crystal & symmetry & case & method & remark & result \\
\hline
InZn3AgS5 & P1, triclinic & - & DFT-r2SCAN & - & mass per unit volume 4.48 g/cm^3; energy relative to the most stable decomposition products 15 meV/atom; energy of cohesion 3.25 eV atom⁻¹ \\
Al3YO6 & C2/c, monoclinic & - & DFT-r2SCAN & - & G-modulus 90 GPa; Young's modulus (Y) 230 GPa \\
2H-tungsten diselenide & P63/mmc, hexagonal & - & HSE06 with spin-orbit coupling & - & Eg,dir − Eg (HSE06+SOC) 0.28 eV; SOC-induced band gap narrowing (HSE06) 0.09 eV \\
In31PtTe16Se32 (1 1 0) & Cm, monoclinic & - & r2SCAN+rVV10 & - & surface formation energy 0.51 J m-2 \\
Au13Pt2 & P-1, triclinic & - & DFT-r2SCAN & - & H adsorption energy (r2SCAN) -0.48 eV; DFT-r2SCAN OOH adsorption energy 4.007 eV; E_ads(H) − E_ads(OOH) (r²SCAN) -4.49 eV \\
Cu2BaO2 (1 1 0) & I41/amd, tetragonal & - & DFT-PBEsol & - & surface formation energy 0.74 J m-2 \\
SmNiSb2 & P4/nmm & - & r2SCAN+rVV10 & - & mass per unit volume 8.31 g/cm^3; energy relative to the most stable decomposition products 39 meV/atom; total density of states (TDOS) at EF 0.57 per eV per atom \\
HfSe & P-6m2 & - & DFT-r2SCAN & - & formation enthalpy -1.33 eV atom⁻¹ \\
HfMgNa2O4 & P2/m, monoclinic & - & DFT-r2SCAN & - & mass per unit volume 5.65 g/cm^3; energy relative to the most stable decomposition products 39 meV/atom; energy of cohesion 5.54 eV atom⁻¹ \\
Ni31FeMo16 & Fmm2, orthorhombic & - & DFT-PBEsol & - & mass per unit volume 9.93 g/cm^3; energy relative to the most stable decomposition products 9 meV/atom; total density of states (TDOS) at EF 0.73 per eV per atom \\
FeCu7Lu24O48 & P-1, triclinic & - & DFT-r2SCAN & - & G-modulus 76 GPa; Young's modulus (Y) 198 GPa \\
Sn2As2Te5 & P-3m1, trigonal & - & r2SCAN+rVV10 & - & bulk modulus K 40 GPa \\
Sn4GaCd8VGe2P16 & I-4, tetragonal & treated as non-magnetic & r2SCANh & - & cell volume per atom 23.8 Å³ per atom \\
AuCdCsS2 & Cmme, orthorhombic & neutral Cd vacancy & r2SCANh & - & change in net magnetic moment per vacancy 0.00 Bohr magnetons \\
GaCuNb (0 0 1) & Amm2, orthorhombic & - & the study of adsorption in HSE06+D4 (starting from r2SCAN's structures) & on one of two sides that nearly tie & HSE06+D4 adsorption energy of sulfur -2.84 eV \\
Ti2ZrBa3O9 & P-3m1, trigonal & - & DFT-HSE06 & - & theoretical bandgap 3.61 eV \\
In15BiPb8O40 & Cm, monoclinic & - & DFT-r2SCAN & - & cell volume per atom 15.2 Å³ per atom \\
Ta2SrBa3O9 & P63/mmc, hexagonal & - & DFT-r2SCAN & - & theoretical bandgap 4.47 eV \\
G-lanthanum disilicate & - & - & DFT-r2SCAN & - & elongation of the equilibrium morphology 1.13; flatness of the Wulff polyhedron 1.41; percentage area of the main crystallographic form in the equilibrium habit 24 %; weighted surface energy of the Wulff shape 1.08 J m-2; E_form (5 nm NP) -3.358 eV atom⁻¹; equilibrium morphology sphericity 0.91 \\
Cr4GaAlC2 & P-6m2 & - & DFT-r2SCAN & - & cell volume per atom 11.3 Å³ per atom \\
W8ZnMg15O40 & Cm, monoclinic & - & r2SCANh & - & cell volume per atom 11.9 Å³ per atom \\
GaLi3Cs2O4 & Ibam, orthorhombic & - & DFT-r2SCAN & - & mass per unit volume 4.68 g/cm^3; energy relative to the most stable decomposition products -26 meV/atom; energy of cohesion 3.93 eV atom⁻¹ \\
In3Co6Fe (1 0 -2) & P21/m, monoclinic & - & RPBE & on (10−2), C next to Co, O to Co, Fe and In & RPBE dissociative adsorption energy of CO2 (adjacent fragments) -0.58 eV \\
BaCu10P4 & C2/m & - & DFT-PBEsol & - & mass per unit volume 7.19 g/cm^3; energy relative to the most stable decomposition products 13 meV/atom; total density of states (TDOS) at EF 0.25 per eV per atom \\